First-principles data

Crystal & Symmetry & Theory & Remark & Magnetic moment [μB/atom] \\
\hline
FeSnSe3 & P-1 & r2SCAN+rVV10 & - & 0.00 \\
trigonal Rh2SiB & P-3m1, no. 164 & DFT (r2SCAN) & - & 0.00 \\
tetragonal CaI2 & P42/mnm, no. 136 & r2SCAN+rVV10 & - & 0.00 \\
AuGaHfO3 & C2/c & DFT (r2SCAN) & - & 0.00 \\
SrV3In5 & P4/nmm & DFT (r2SCAN) & - & 0.01 \\
monoclinic CuWO3 & P2/c, no. 13 & DFT (r2SCAN) & - & 0.00 \\
monoclinic Cs5Ni2Fe3O10 & Cc, no. 9 & r2SCAN+U & the magnetic order is undecided & 0.00 \\
BiNbO4 & C2/c & r2SCAN+rVV10 & - & 0.00 \\
orthorhombic BiCoMn2O6 & Pmc21, no. 26 & r2SCAN+U+rVV10 & the magnetic order is undecided & 0.00 \\
triclinic SnV3O8 & P1, no. 1 & r2SCAN+U & - & 0.25 \\
Mg2ZnP2 & P3m1 & LAK & - & 0.00 \\
pilsenite (Bi4Te3) & - & r2SCAN+rVV10 & - & 0.00 \\
cubic Fe9Rh4Pd3 & Pm-3m, no. 221 & DFT (r2SCAN) & - & 2.10 \\
hexagonal Na2ZnSn & P63/mmc, no. 194 & r2SCAN+rVV10 & - & 0.00 \\
rhombohedral Bi2GaSnTe6 & R-3m, no. 166 & r2SCAN+rVV10 & - & 0.00 \\
orthorhombic Cs4H2Te & Cmmm, no. 65 & r2SCAN+rVV10 & - & 0.00 \\